First-principles data

amorphous Al2O3 film surface with an areal OH density of 7.2/nm², reaction O-[C4H12NSi]* + MoCp2H2 → O-MoH(C5H5)2* + [C4H12NSi]H (MoCp2H2 = bis(cyclopentadienyl)dihydridomolybdenum) at a full inhibitor layer of bis(dimethylamino)dimethylsilane (bound by SiMe2(NMe2)2 + H* → SiC4H12N* + C2H7N; 1.8 per nm²), 1.11 nm² cell / ωB97M-V//r²SCAN+rVV10 (remark: not checked against measurements; one patch of a glass that a learned potential made; the separated products may be too high; the slab has a lower form) / reaction energy from the separated reactants to the separated products: 2.12 eV
H2(a) → 2 H(a) over Mo(110) predosed with H to 8.0 atoms/nm², 1.12 nm² cell / optB88-vdW//rev-vdW-DF2 (remark: not checked against measurements; it may split as it lands) / reaction energy relative to isolated adsorbed species, without coadsorbate interactions: -0.96 eV
the reaction SiH* → H* + Si* on Mo/Si-terminated tetragonal MoSi2(110) / optB88-vdW//rev-vdW-DF2 (remark: not checked against measurements) / reaction energy relative to isolated adsorbed species, without coadsorbate interactions: -0.04 eV
CH3N(C)CHC* → CH3NC* + CHC* on Ni(111) / RPBE//rev-vdW-DF2 (remark: not checked against measurements) / reaction energy relative to isolated adsorbed species, without coadsorbate interactions: -0.06 eV